First-principles data

DFT (LDA) gives MgZn<sub>3</sub>Si<sub>4</sub>As<sub>8</sub> (P1) (remark: doubtful: it includes the strain energy of another functional's geometry) a mixing energy relative to MgSiAs<sub>2</sub> and ZnSiAs<sub>2</sub> in the Pna21 structure of 7.588 meV atom⁻¹.